Calculated properties

1. La2NS in #194: r2SCAN+rVV10 calculated density 6.16 g/cm^3, cohesive energy per atom 6.06 eV/atom, total DOS at the Fermi energy 0.45 per eV per atom